Crystal	System	Functional	Remark	Result
amorphous Al2O3 with 7.2 OH/nm²	reaction [C5H7O2]* + Mo(cht)(CO)3 → [C5H7O2]Mo(cht)(CO)2* + CO (Mo(cht)(CO)3 = tricarbonyl(cycloheptatriene)molybdenum) at a full inhibitor layer of acetylacetone (enol) (bound by Hacac + OH* → C5H7O2* + H2O; 3.6 per nm²), 1.11 nm² cell	rev-vdW-DF2//r²SCAN+rVV10	not checked against measurements; one patch of a glass that a learned potential made; the slab has a lower form	ΔE_rxn (separated reactants → adsorbed products) 0.97 eV
gas-phase dissociation RuCpMe(CO)⁻ → RuCp(CO) + CH3⁻	-	ωB97M-V//ωB97X-D3(BJ)	not checked against measurements	dissociation energy D_0 3.75 eV
monoclinic zirconium oxide	Cl at the O position (ClO), charge 0, spin 1/2, on the O site with 3 Zr at a mean 2.09 Å, about C1 symmetry, nucleus: Cl with 3 Zr at 2.44 to 2.60 Å and 3 O at 2.64 to 2.71 Å, part of the defect, 2.44 Å from the atom with the most spin	HSE06	-	quadrupolar coupling constant CQ of chlorine-35 10.1 MHz; nuclear quadrupole coupling asymmetry η 0.87; Voronoi atomic spin population ρ 0.015 electrons; PAW-sphere p spin population of the atom -0.003 electrons; d-projected spin magnetization within the atom's PAW sphere 0.004 electrons
non-crystalline In–Ga–Zn oxide with [In]:[Ga]:[Zn] = 2:1:3	O atom (bonded to 1 Ga and 2 Zn; 2.84 Å from the defect) at an O vacancy (charge +2; the missing O was bonded to 1 In, 1 Ga and 2 Zn; nearest metals Zn at 2.1 Å, Zn at 2.2 Å, In at 2.4 Å, Ga at 2.5 Å and In at 3.0 Å)	r2SCAN	such values missed their lab check; a learned potential made the glass	NQCC C_Q for ¹⁷O -2.91 MHz; asymmetry parameter of the nuclear quadrupole interaction 0.73